Computed values

Pd7Fe2 (Fmmm, No. 69) / hybrid DFT (HSE06) / volume per atom 14.6 Å^3/atom
PdV8 (I4/mmm, No. 139), under 1.5 GPa pressure / DFT (r2SCAN) / volume per atom 13.3 Å^3/atom